Task: estimate the TASK result for interstitial Ga near the interface of amorphous HfO2 on amorphous In3GaZn2O8 (7.0 Å into the amorphous In3GaZn2O8 from interface 2, bonded to 4 O at charge +3) (remark: one site in one model; shallow levels aren't counted).
Answer: stable charge across the gap of amorphous In3GaZn2O8 3 e